Simulation summary

crystal	symmetry	case	theory	remark	result
Ba3ZrTi2O9	P4mm	-	DFT-PBEsol	doubtful	hole mass (harmonic mean over directions) 1.201 m_e
MgGe$_2$ZrO$_5$	No. 156	-	r2SCAN+rVV10	doubtful	hole mass (harmonic mean over directions) 4.146 m_e
ordered Mg$_{0.5}$Zn$_{0.5}$Se	No. 160	-	DFT-PBEsol	-	hole mass (harmonic mean over directions) 0.331 m_e; shear modulus (Hill average) 19.78 GPa; Young's modulus (Hill average) 53.03 GPa; elastic constant C11 87.88 GPa; elastic constant C12 40.69 GPa
AlB$_3$N$_4$	No. 115	(110)-plane biaxial strain: -1.5%	DFT (LDA)	-	hole mass (harmonic mean over directions) 0.854 m_e; energy relative to the unstrained cell 6.822 meV/atom; mean in-plane stress, positive in tension -10.65 GPa